Calculations on ordered In₁.₅Ga₀.₅NAs (space group Cm, #8) (+0.5% biaxial strain in the (010) plane) with GAM yield a calculated energy gap of 0.00 eV.

Calculations on Mg₄HfAg (space group P4/mmm, #123) with PET-MAD-S 1.6 (machine-learned potential) yield an elastic constant C44 of 54.57 GPa, a ν_H of 0.306, a longitudinal sound velocity v_l (polycrystalline) of 4.044 km s⁻¹, a transverse acoustic velocity v_T in polycrystalline form of 2.138 km s⁻¹ and an elastic Debye temperature θ_D of 259.7 K.